{"compound": "anion dissociation (As(O)H⁻ → AsO⁻ + H, gas phase)", "method": "ωB97M-V//ωB97X-D3(BJ)", "remark": "not checked against measurements", "E_diss at 0 K [eV]": 2.51}
{"compound": "a-In–Ga–Zn–O with cation ratio In:Ga:Zn = 1:3:6", "system": "Zn atom (bonded to 4 O at 1.86 to 2.11 Å), defect-free, quenched sample 1", "method": "r2SCAN with semicore states", "remark": "such values missed their lab check; a learned potential made the glass", "⁶⁷Zn quadrupole coupling C_Q (eQV_zz/h) [MHz]": 27.8}
{"compound": "reaction 3 Ir(C2H4)2Cp(g) + SiHCl3(g) + 5/2 H2(g) → Ir3Si(s) + 3 CpH(g) + 6 C2H4(g) + 3 HCl(g)", "method": "r2SCAN+rVV10//rev-vdW-DF2", "remark": "this method missed its lab check, putting depositions too far uphill", "E_elec(products) − E_elec(reactants) [eV]": 0.95, "Δ_rG at 200 °C, p_i = 1 bar for every gas [eV]": -3.50, "Δ_rG at 300 °C, p_i = 1 bar for every gas [eV]": -4.40, "Δ_rG at 400 °C, p_i = 1 bar for every gas [eV]": -5.27}
{"compound": "amorphous InGaZnO4 (cooled at 270 K/ps)", "system": "Ga atom (bonded to 4 O; to 5 O without the defect; 2.81 Å from the defect) at interstitial H (charge -1; as a hydroxyl; nearest metals Ga at 2.5 Å, Ga at 2.6 Å, Zn at 2.6 Å, In at 2.7 Å and Ga at 2.8 Å)", "method": "DFT (r2SCAN)", "remark": "not checked against measurements; a learned potential made the glass; it may ionize in a larger cell; metals trap two of the electrons, and in HSE06 such forms are almost never as stable as charge +1; includes a lasting rearrangement of the glass; without the cell's charged background, about 0.2 eV higher per unit of positive charge; with the core hole its sign may differ", "initial-state Ga 1s core-level binding energy shift relative to the Ga average in the defect-free film [eV]": -0.03, "Ga 1s BE shift (initial state only, same atom, defective minus pristine) [eV]": 0.14}
{"compound": "4H-SiC(0001) surface with each topmost Si atom capped by one OH", "system": "etch step (*C)3Si(OH) + HF(g) → (*C)3SiF + H2O(g) (HF replacing OH), 0.98 nm² cell", "method": "RPBE//r2SCAN+rVV10", "remark": "r2SCAN+rVV10 missed its lab check on barriers; on the hexagonally stacked one of this polytype's two terraces", "activation barrier relative to the adsorbed reactants [eV]": 1.98, "ΔE_TS vs. isolated reactants [eV]": 1.79, "reverse barrier height measured from the adsorbed product state [eV]": 2.18}
{"compound": "clean (110) facet of Mo", "system": "MoCl5 adsorbed on a full inhibitor layer of butanoic acid (bound by nPrCOOH → C4H7O* + O* + ½ H2; 3.9 per nm²), 1.54 nm² cell", "method": "transition-state theory on optB88-vdW//r2SCAN+rVV10", "remark": "not checked against measurements; the adsorbed precursor is ionized, so this holds only at about one per cell; with estimated vibrations", "E_a(molecular desorption, 400 °C) in the Arrhenius rate law [eV]": 1.13, "log10 of the molecular desorption rate constant in s⁻¹ at 250 °C": 5.9, "log10 of the molecular desorption rate constant in s⁻¹ at 400 °C": 8.4, "log10 of the molecular desorption rate constant in s⁻¹ at 550 °C": 9.9}
{"compound": "clean Pt(111) single-crystal surface", "system": "ordered monolayer of the thiol C18H38S (R-SH → RS* + ½ H2, R = octadecyl), 4.28 molecules per nm², 2 per cell", "method": "rev-vdW-DF2", "remark": "this kind of calculation missed its lab check; such changes were mostly too negative", "ΔΦ [eV]": -2.26}
{"compound": "a-In–Ga–Zn–O with cation ratio In:Ga:Zn = 1:2:1", "system": "O atom (neighbours Ga at 1.82 Å (which has 3 O), Zn at 1.93 Å (4 O), In at 2.08 Å (5 O); 2.62 Å from the defect) at an O vacancy holding one H (charge +1; as H on metal; the missing O was bonded to 1 In and 2 Ga; nearest metals Ga at 1.8 Å, In at 1.9 Å, Ga at 2.2 Å, Ga at 3.6 Å and Ga at 3.7 Å)", "method": "r2SCAN ΔSCF", "remark": "not checked against measurements; a learned potential made the glass; includes a lasting rearrangement of the glass; without the cell's charged background, about 0.2 eV higher per unit of positive charge", "O 1s core-level binding energy shift relative to the O average in the defect-free film [eV]": -0.14}
{"compound": "alpha-quartz SiO2", "space_group": "P3221", "system": "Fe on Si's site, charge -2, spin 2, about C2 symmetry, nucleus: O with 2 Si at 1.61 to 1.65 Å, 4.35 Å from the atom with the most spin, mean of 2 alike", "method": "r2SCAN on HSE06 geometries", "remark": "in a test radical the isotropic part was over 25% off the all-electron value", "¹⁷O isotropic hyperfine coupling constant [MHz]": -0.56, "¹⁷O dipolar hyperfine coupling T (A∥ = a_iso + 2T) [MHz]": -0.20}
{"compound": "reaction TiCpCl3(g) + 7/2 SiH4(g) → TiSi2(s) + 3/2 SiCl2(g) + 5/2 C2H4(g) + 9/2 H2(g)", "method": "ωB97M(2) with measured sublimation enthalpies and rev-vdW-DF2's formation energy of the solid", "remark": "the same calculation in ωB97M-V missed its lab check", "ΔH_r at 298 K [eV]": 2.35}
{"compound": "an extra Au atom in amorphous TiSi", "system": "relaxed from the largest voids, mean over sites", "method": "PBEsol on r2SCAN geometries", "remark": "the same calculation in r2SCAN missed its lab check; a learned potential made the glass; single hops understate the barrier to diffusion", "minimum migration energy for one hop [eV]": 0.95, "insertion energy at the transition state of the easiest hop, with respect to bulk Au [eV]": 1.37}
{"compound": "gaseous In(NH3)", "system": "name: ammineindium", "method": "PBE0-D3(BJ)//ωB97X-D3(BJ)", "remark": "not checked against measurements", "vertical ionization energy [eV]": 4.93, "AIE [eV]": 4.96, "AEA (anion consists of loosely bound fragments) [eV]": 0.24, "anion VDE (anion is a weakly bound complex of fragments) [eV]": 0.52}